Calculated properties

At the r2SCAN ΔSCF on r2SCAN+rVV10 geometries level, a surface O atom (bonded to 3 Hf, and to Mo of the adsorbate; 1.1 Å below the adsorbate-free surface's top heavy atom) beside intact adsorbed MoF6 on hydroxylated monoclinic HfO2(-111) surface (2.3 terminal OH/nm², 2.3 bridging OH/nm²) (coverage = 0.76/nm2) (remark: its lab check passed, but had no case like this; partly dissociated, with a bond stretched by over 18%) shows an O 1s BE (vs. E_vac of the adsorbate-free surface, one-point calibration to experiment) of 536.05 eV, an O 1s CLS relative to the substrate component of 0.84 eV, an initial-state O 1s chemical shift referenced to the substrate signal of 0.94 eV and a relaxation contribution to the O 1s chemical shift with respect to the substrate peak of -0.10 eV.

At the rev-vdW-DF2 level, Al(C2H5)* + H* → Al* + C2H6* on the Al-terminated RuAl(100) surface (remark: this method puts whole depositions too far uphill) shows a reaction energy at infinite separation of the adsorbed species of -0.28 eV.

According to RPBE-D3//r2SCAN+rVV10, atomic O adsorbed on α-cristobalite SiO2(101) with 4.9 Si-CH3 per nm² (adsorbate loading of 0.61 per nm²) (remark: not checked against measurements; at best metastable, as a reacted form is lower in r2SCAN+rVV10) has a ΔE_ads (negative means binding) of -0.14 eV and an adsorption energy with respect to 1/2 O2(g) of 2.75 eV.

At the hybrid DFT (HSE06) level, a Si dangling bond (backed by three O) with added O near the interface of SiO2 on the polar faces of 4H-SiC (4.6 Å into the amorphous SiO2 from interface 1, the Si face, (0001), of 4H-SiC against SiO2) (remark: one site in one model) shows a total spin magnetic moment (q = 0) of 1 μ_B, an O–Si bond length, the shortest bond of the O atom, in charge state 0 of 1.651 Å, an intrinsic atomic orbital (IAO) partial charge of O in charge state 0 of -0.48 e and a max. Hirshfeld spin per atom (O, q = 0) of 0.87 μ_B.

According to rev-vdW-DF2, AlF/Rh(211) (supercell area of 1.07 nm²) (remark: lies above a mixture of thinner and denser layers in rev-vdW-DF2) has an eΦ at an adsorbate coverage of 3.7 per nm² of 5.57 eV, an average net Bader charge on each adsorbate at 3.7 nm^-2 of 1.11 e, an eΦ at an adsorbate coverage of 6.6 per nm² of 5.71 eV, an average net Bader charge on each adsorbate at 6.6 nm^-2 of 1.18 e, an eΦ at an adsorbate coverage of 7.5 per nm² of 6.05 eV and an average net Bader charge on each adsorbate at 7.5 nm^-2 of 1.19 e.

At the ωB97M-V//ωB97X-D3(BJ) level, the gas-phase ligand exchange Pt(MeCp)(CH3)3 + BCl3 → Pt(MeCp)(CH3)2Cl + BCl2CH3 (remark: not checked against measurements) shows a ΔH of reaction at 298 K of -15.0 kJ/mol, a reaction Gibbs energy Δ_rG at 100 °C and 1 bar of -17.3 kJ/mol, a reaction Gibbs energy Δ_rG at 200 °C and 1 bar of -17.9 kJ/mol, a reaction Gibbs energy Δ_rG at 300 °C and 1 bar of -18.5 kJ/mol and a reaction Gibbs energy Δ_rG at 400 °C and 1 bar of -19.1 kJ/mol.

According to r2SCAN+rVV10//rev-vdW-DF2, the step in which adsorbed NH2 and adsorbed O react to give adsorbed NH and adsorbed OH on Mo(321) (remark: the same calculation in rev-vdW-DF2 missed its lab check) has a transition-state energy relative to the separately adsorbed reactants of 1.16 eV.

At the DFT (r2SCAN) level, body-centered cubic Mg (remark: not checked against measurements; the lattice has imaginary phonons at 295 K in one or more functionals) shows an open-sheet share of the Fermi surface area of 41 % and a closed electron pockets, proportion of FS area of 59 %.

According to HISS, interstitial O in non-crystalline Ga2O3 (at a site where it rests at charge 0 as a peroxide ion, with O bonded to Ga at 1.93 Å, Ga at 1.95 Å, and O bonded to Ga at 1.93 Å) (remark: a learned potential made the glass; not checked against measurements, and a related check on crystals missed; one site in one model) has a (0/2-) defect level below the bottom of the conduction band of 1.63 eV and a (0/2-) defect level above the top of the valence band of 3.10 eV.

At the PBE0-D3(BJ)//ωB97X-D3(BJ) level, the gas-phase reaction CH3CH2SH + Si(O)(OSiH3)3 → CH2CH2SH + Si(OH)(OSiH3)3 (second reactant: a molecular model of a non-bridging oxygen, which is an Si-O radical; surface modeled: silica) (remark: not checked against measurements) shows a ΔH of reaction at 298 K of -88.2 kJ/mol.

At the DFT (LDA) level, Pca21-phase HfO2 with Ce on 6.25% of cation sites, the Ce dopants taking adjacent cation planes normal to the polar phase's c axis in succession (Hf30Ce2O64 cell at zero stress, coherent polarization reversal via the tetragonal structure) (remark: not checked against measurements) shows an activation barrier for ferroelectric switching of 59.2 meV per formula unit, an energy of the switched state referenced to the as-built state, dopants staying on the same sites of 0.0 meV per formula unit and a spontaneous polarization P_s (half the switched charge along c) of 54.1 μC/cm2.

At the PBEsol on HSE06 geometries level, substitutional copper on the aluminum site in α-Al2O3 (R-3c) (charge -1, spin 1/2, about C1 symmetry, nucleus: O with 3 Al at 1.83 to 1.94 Å and 1 Cu at 1.92 Å, 1.92 Å from the atom with the most spin, mean of 2 alike) shows an isotropic hyperfine parameter a for ¹⁷O of -40.7 MHz, an axial component of the ¹⁷O hyperfine tensor, (A∥ − A_iso)/2 of -17.1 MHz, a C_Q(¹⁷O) of 2.41 MHz and a net spin within the atom's Voronoi cell of 0.100 electrons.

At the PBEsol ΔSCF on r2SCAN+rVV10 geometries level, a surface Cu atom (bonded to 9 Cu, and to N of the adsorbate; 0.1 Å above the adsorbate-free surface's top heavy atom; one of 3 alike) beside intact adsorbed NO on bare (111)-oriented copper surface (coverage = 1.14/nm2) shows a Cu 2p3/2 BE (vs. E_F, one-point calibration to experiment) of 932.81 eV and a Cu 2p3/2 CLS relative to the substrate component of 0.00 eV.

According to ωB97X-D3(BJ), gaseous Co(CO)(NO)(PF3) (name: carbonyl(nitrosyl)(trifluorophosphine)cobalt) has an internuclear separation R(Co–C) of 1.836 Å, an internuclear separation R(Co–N) of 1.702 Å, an internuclear separation R(Co–P) of 2.130 Å, a ∠C–Co–N of 123 °, a ∠C–Co–P of 106 ° and a ∠N–Co–P of 119 °.

At the CCSD(T)//ωB97X-D3(BJ) level, the gas-phase dissociative ionization e⁻ + YMe2 → YMe⁺ + CH3 + 2 e⁻ (remark: not checked against measurements) shows a 0 K thermochemical threshold energy of 8.46 eV.

At the DFT (r2SCAN) level, Sc-doped wurtzite GaN with Sc on 16.7% of cation sites ((0001) film, biaxial strain ε = +1%, one Ga40Sc8N48 quasirandom cell, lowest-lying unconstrained +P to −P path found, 48 f.u.) (remark: not checked against measurements) shows an activation barrier for ferroelectric switching of 94.0 meV per formula unit.